Simulation summary

Q: What does r2SCAN meta-GGA give for orthorhombic Ca₂NiSn₃ in Fmmm, #69?
A: The unscreened Drude plasma energy is 3.11 eV, the lowest unscreened intraband plasma energy over electric-field directions is 2.82 eV, the lowest plasmon excitation energy is 12.54 eV, the negative of the ratio of the real to the imaginary part of the permittivity at 633 nm is 0.00, the solar absorptance of an opaque sample is 52 % and the daylight transmission at 10 nm thickness is 31 %.

Q: What does r2SCAN+rVV10 shifted to the HSE06 gap give for NaAsTe2 in C2?
A: The computed onset energy in excess of the band gap Eg is 0.31 eV, the photon energy hν at the 10 per micron onset of direct absorption is 1.70 eV, the direct absorption coefficient at 589 nm is 40 per μm and the theoretical maximum power conversion efficiency of a 0.5 μm thick solar cell from direct absorption is 22.6 %.

Q: What does r2SCAN+rVV10 give for Rb3Ac3PaSe8 in R-3m?
A: The energy above hull (E_hull) is 37 meV atom⁻¹, the cohesive energy per atom is 4.82 eV per atom, the calculated density is 5.34 g/cc and the heat of formation with spin-orbit effects included is -1.982 eV per atom.

Q: What does HSE06 hybrid DFT give for K5PtO2Te in P4/mmm?
A: The max. abs. magnetic moment per Pt atom (within atomic spheres) is 0.42 μ_B and the max. abs. magnetic moment per O atom (within atomic spheres) is 0.21 μ_B.

Task: estimate the r2SCAN meta-GGA result for monoclinic La₂MgPt₂Zn₃ in Cm, #8.
Answer: occupation n_5d per La atom 2.6, La 5d-band center vs. EF (occupied states) -2.53 eV, occupation n_4f per La atom 0.2, La 4f-band center vs. EF (occupied states) -1.91 eV, occupation n_5d per Pt atom 9.2 and Pt 5d-band center vs. EF (occupied states) -3.56 eV

Task: estimate the r2SCAN meta-GGA result for alpha-PbO2-type MgF₂.
Answer: electron DOS mass mde 0.53 m_e, 300 K effective density of conduction-band states NC 9.8e+18 cm^-3, CB1–CB2 separation 4.64 eV, valence-band hole effective mass 7.4 m_e, valence-band density-of-states effective mass 12 m_e and Nv at 300 K 1e+21 cm^-3

Task: estimate the r2SCAN+U+rVV10 result for monoclinic TlAgCo₂Br₆ in C2/c, #15.
Answer: dNN(Co–Br) 2.38 angstrom, dNN(Ag–Br) 2.80 angstrom and dNN(Tl–Br) 3.25 angstrom

Task: estimate the r2SCAN meta-GGA result for triclinic Rb₄B₉Se₉ in P-1, #2.
Answer: energy spacing of the two uppermost valence bands 0.05 eV

Task: estimate the r2SCAN meta-GGA result for monoclinic NiPtSi₂ in P2₁/m, #11.
Answer: R(450 nm) 46 %, R(550 nm) 45 %, R(633 nm) 45 % and R(650 nm) 45 %

Q: What does r2SCAN meta-GGA give for orthorhombic RhPd₃Zn₄ in Pmmm, #47?
A: The mean Bader atomic volume of rhodium is 16.7 Å³, the mean Bader atomic volume of palladium is 16.5 Å³ and the mean Bader atomic volume of zinc is 10.9 Å³.

Task: estimate the r2SCAN meta-GGA result for Pa2CmO6 in P-3m1.
Answer: volume per atom 13.7 Å3/atom

Q: What does HSE06 hybrid DFT give for NpH2Br in R-3m?
A: The computed minimum direct band gap is 2.75 eV.